First-principles data

When a 3-atom Ir cluster on Si(100)-(2×1), with one OH and one H on each dimer, and every OH on the same side of the row (lowest form found, including any reaction with the surface) is calculated with GGA-PBEsol (remark: the same calculation in r2SCAN+rVV10 missed its lab check; an atom lies within the surface; it reacts with the surface, and a lower structure may well be missing), the binding energy per atom against isolated adatoms (positive if bound) is 0.50 eV, the energy per atom relative to the bulk metal is 0.60 eV and the binding energy per atom against free atoms (positive if bound) is 7.77 eV. When a 4-atom Mo cluster on TiN(111), with a full layer of F in the places of the next N (lowest form found, unreacted with the surface) is calculated with RPBE (remark: the same calculation in r2SCAN+rVV10 missed its lab check; a larger cell may hold a lower, longer shape; rests on an intact structure that is metastable against reacting with the surface; a cluster changed between flat and heaped in this method; an idealized termination; the flat form isn't level), the binding energy per atom against isolated adatoms (positive if bound) is 2.39 eV, the energy to detach one atom as an isolated adatom is 3.53 eV, the energy per atom relative to the bulk metal is 3.25 eV, the binding energy per atom against free atoms (positive if bound) is 2.40 eV and the energy to split into adsorbed clusters of 2 and 2 atoms is 2.32 eV. When the Cu5 cluster on a (101)-oriented α-cristobalite SiO₂ substrate with a surface density of 4.9 Si-H/nm² (most favorable adsorption geometry found, cluster unreacted with the surface) is calculated with r2SCAN+rVV10 (remark: this method missed its lab check; rests on an intact structure that is metastable against reacting with the surface), the binding energy per atom against isolated adatoms (positive if bound) is 1.89 eV, the energy to detach one atom as an isolated adatom is 2.42 eV, the energy per atom relative to the bulk metal is 1.89 eV, the binding energy per atom against free atoms (positive if bound) is 2.25 eV and the energy to split into adsorbed clusters of 3 and 2 atoms is 2.63 eV. We ran GGA-PBEsol on Pt_2 cluster supported on a WSe₂ monolayer (most favorable adsorption geometry found, cluster unreacted with the surface) (remark: the same calculation in r2SCAN+rVV10 missed its lab check; the flat form isn't level) and found that its binding energy per atom against isolated adatoms (positive if bound) is 0.13 eV, its energy to detach one atom as an isolated adatom is 0.26 eV and its energy per atom relative to the bulk metal is 3.11 eV. When a 3-atom Ti cluster on Ru(0001), with a quarter layer of O in hcp hollows (2×2) (lowest form found, including any reaction with the surface) is calculated with RPBE (remark: the same calculation in r2SCAN+rVV10 missed its lab check; it reacts with the surface, and a lower structure may well be missing), the binding energy per atom against isolated adatoms (positive if bound) is 1.06 eV, the energy per atom relative to the bulk metal is -2.58 eV and the binding energy per atom against free atoms (positive if bound) is 7.39 eV. We ran RPBE on a 5-atom Co cluster on θ-TaN(0001), with a full layer of NH in the places of the next N (lowest form found, unreacted with the surface) (remark: the same calculation in r2SCAN+rVV10 missed its lab check; rests on an intact structure that is metastable against reacting with the surface; a cluster changed between flat and heaped in this method; an idealized termination; the flat form isn't level) and found that its binding energy per atom against isolated adatoms (positive if bound) is 0.42 eV, its energy to detach one atom as an isolated adatom is 0.29 eV, its energy per atom relative to the bulk metal is 1.94 eV, its binding energy per atom against free atoms (positive if bound) is 2.41 eV and its energy to split into adsorbed clusters of 3 and 2 atoms is 0.04 eV. When Mo(110)-supported Ir6 cluster (most favorable adsorption geometry found, cluster unreacted with the surface) is calculated with GGA-PBEsol (remark: the same calculation in r2SCAN+rVV10 missed its lab check), the binding energy per atom against isolated adatoms (positive if bound) is 0.30 eV, the energy to detach one atom as an isolated adatom is 0.37 eV, the energy per atom relative to the bulk metal is -0.06 eV, the binding energy per atom against free atoms (positive if bound) is 8.43 eV, the energy to split into adsorbed clusters of 4 and 2 atoms is 0.72 eV and the energy to split into adsorbed clusters of 3 and 3 atoms is 0.77 eV. We ran r2SCAN+rVV10 on the MgO(100)-supported Ti_6 cluster (bare support) (most favorable adsorption geometry found, cluster unreacted with the surface) (remark: this method missed its lab check; the program warned about an electronic state) and found that its binding energy per atom against isolated adatoms (positive if bound) is 1.49 eV, its energy to detach one atom as an isolated adatom is 1.83 eV, its energy per atom relative to the bulk metal is 1.85 eV, its binding energy per atom against free atoms (positive if bound) is 3.02 eV, its energy to split into adsorbed clusters of 4 and 2 atoms is 2.51 eV and its energy to split into adsorbed clusters of 3 and 3 atoms is 3.23 eV.